Na2HgSnSSe3 in No. 8 by PBEsol → cell volume per atom 26.7 Å³ per atom